{"compound": "amorphous ZrF₄", "system": "ligand transfer F* + Hhfac → hfac* + HF, which hands hfac to a top Zr atom (originally bonded to 6 F), 1.39 nm² supercell", "method": "rev-vdW-DF2//r2SCAN+rVV10", "remark": "not checked against measurements; one site of one small amorphous model", "adsorption energy E_ads prior to reaction, with negative values for exothermic adsorption [eV]": -0.88, "reaction energy before product desorption, relative to the separated reactants [eV]": -0.31, "reaction energy from the separated reactants to the separated products, in the surface's lowest form found [eV]": -0.13}
{"compound": "the reaction Rh(cod)(Cp)* + O* → Rh(cyclo[CH2CH2CHCHCH2CHCHCH])(Cp)* + OH* on Rh(100)", "system": "cod: 1,5-cyclooctadiene", "method": "RPBE//rev-vdW-DF2", "remark": "a lower path, on which other bonds change too, may exist", "energy barrier measured from the isolated adsorbed reactants [eV]": 1.82}
{"compound": "SiHCl₂ adsorbed on the CH₃O-precovered Si-terminated NbSi₂(101̄2) surface (7.8 CH₃O/nm²)", "system": "supercell area of 1.53 nm²", "method": "r2SCAN+rVV10//rev-vdW-DF2", "remark": "the same calculation in rev-vdW-DF2 missed its lab check on clean surfaces; the surface itself rearranges", "reaction energy to form it from the gases HCl, SiH₄ and H₂ [eV]": -1.07, "adsorption energy penalty vs. the clean surface (positive = weaker binding) [eV]": 1.50}
{"compound": "CCHCHCHCHC adsorbed on Al/Ru-terminated RuAl(110)", "method": "rev-vdW-DF2", "minimum bond length from adsorbed-species carbon to surface ruthenium [Å]": 1.88, "minimum bond length from adsorbed-species carbon to surface aluminum [Å]": 2.52, "maximum C-C bond length within the adsorbate [Å]": 1.52}
{"compound": "cubic CaF₂ (calcium fluoride)", "space_group": "Fm3̄m", "system": "C incorporated on the F sublattice", "method": "DD-RSH-CAM", "remark": "the host's gap may be too wide", "ε(-2/-3) − Ev [eV]": 12.64, "Ec − ε(-2/-3) [eV]": 0.70}
{"compound": "amorphous Si3N4 with 4.3 NH2 and 4.3 NH per nm²", "system": "reaction NH2* + H2S → SH* + NH3 (surface group's replacement), cell area 1.16 nm²", "method": "HSE06-D3(BJ)//r2SCAN+rVV10", "remark": "one patch of a glass that a learned potential made", "calculated thin-slab Eg including surface states prior to reaction [eV]": 4.34, "energy of the slab's highest occupied state with respect to vacuum prior to reaction [eV]": -5.17, "lowest unoccupied orbital energy of the unreacted slab on the vacuum scale [eV]": -0.83, "calculated transition-state bandgap of the thin slab with surface states included [eV]": 3.99}
{"compound": "amorphous In-Zn-O with In:Zn = 1:5", "system": "O atom (bonded to 2 In and 2 Zn; 3.59 Å from the defect) at an O vacancy holding one H (charge +1; as H on metal; the missing O was bonded to 1 In and 3 Zn; nearest metals In at 2.0 Å, Zn at 2.1 Å, Zn at 2.3 Å, Zn at 3.1 Å and Zn at 3.2 Å)", "method": "r²SCAN", "remark": "such values missed their lab check; a learned potential made the glass", "electric quadrupole coupling constant C_Q of the O-17 nucleus [MHz]": 3.74, "EFG asymmetry parameter η": 0.53}
{"compound": "SiH2I adsorbed on Si-terminated CoSi2(111) precovered with 0.7 iPr-dad per nm²", "system": "1.49 nm² cell, iPr-dad: 1,4-diisopropyl-1,4-diazabutadiene", "method": "RPBE//rev-vdW-DF2", "remark": "the same calculation in rev-vdW-DF2 missed its lab check on clean surfaces; the clean surface's cell may differ in width", "adsorption energy penalty vs. the clean surface (positive = weaker binding) [eV]": -0.06}
{"compound": "single interstitial La atom in a-SnO₂", "system": "q = +3 e, averaged over the simulation cells", "method": "DD-PBE0 on r2SCAN geometries", "remark": "not checked against measurements; a learned potential made the glass", "barrier to diffuse 10 Å from its lowest-energy site [eV]": 4.94}
{"compound": "InAlP2", "space_group": "P-4m2", "system": "Pt on Al's site", "method": "G₀W₀@r2SCAN + r2SCAN relaxation energies", "remark": "spin-orbit coupling matters here, and is left out; less sure for a partly filled d or f shell; a charge may not be stable; not converged with the cell's size; not checked against measurements", "ε(+2/+1) − Ev [eV]": 0.03}
{"compound": "amorphous In-Ga-O with In:Ga = 2:1", "system": "Ga atom (bonded to 4 O at 1.80 to 1.90 Å) (the lower in coupling of 2 such), non-defective cell, melt-quench realization 4", "method": "r2SCAN with semicore states", "remark": "such values missed their lab check; a learned potential made the glass", "⁷¹Ga C_Q [MHz]": -20.2}
{"compound": "N on O's site with added F near the interface of amorphous HfO2 on amorphous In2O3", "system": "2.3 Å into the amorphous In2O3 from interface 1", "method": "HISS", "remark": "one site in one model; includes a wider rearrangement of the stack; an unsure charge correction; the same calculation in HSE06 missed its lab check", "+6/+4 CTL referenced to the VBM of amorphous In₂O₃ [eV]": 1.45}
{"compound": "cubic Au (gold)", "space_group": "Fm3̄m", "system": "substitutional Sb impurity", "method": "r²SCAN", "net Bader charge of antimony [e]": 0.67, "local magnetic moment on Sb [μB]": 0, "defect relaxation volume [Å3]": 7.2, "minimum Sb-Au distance [Å]": 2.96}
{"compound": "amorphous In-Ga oxide (In:Ga = 1:5)", "system": "Ga atom (bonded to 5 O; 3.91 Å from the defect) at an O vacancy with one H 2.8 Å away (charge -1; as H on metal; the missing O was bonded to 3 Ga; the metals nearest to the vacant site are Ga at 1.5 Å, Ga at 1.7 Å, Ga at 2.2 Å, Ga at 3.2 Å and Ga at 3.3 Å)", "method": "r²SCAN", "remark": "such values missed their lab check; a learned potential made the glass; metals trap two of the electrons, and in HSE06 such forms are almost never as stable as charge +1", "⁷¹Ga C_Q [MHz]": 9.0, "EFG asymmetry parameter η": 0.57}
{"compound": "OH-terminated α-cristobalite SiO₂(101) with 4.9 OH nm⁻² as single silanols", "system": "reaction O-AlBr2* + NH3 → O-AlBr(NH2)* + HBr (co-reactant's ligand exchange; following O-H* + AlBr3 → O-AlBr2* + HBr; the grafted Al is bonded to one O and one OH of the surface), cell area 1.63 nm²", "method": "r2SCAN+rVV10", "remark": "not checked against measurements", "net energy change from isolated reactants to isolated products at the most favorable site examined [eV]": 0.69}
{"compound": "pristine Ir(111)", "system": "N atom (bonded to 2 C and W, and to Ir of the surface; one of 2 alike) of intact adsorbed W(NtBu)2(NMe2)2, areal coverage of 0.63 per square nanometer", "method": "RPBE ΔSCF on r2SCAN+rVV10 geometries", "remark": "not checked against measurements", "core-level N 1s binding-energy shift (relative to N bonded to 2 C and W in gaseous W(NtBu)2(NMe2)2, after adding the adsorbate-free surface's work function) [eV]": 0.47}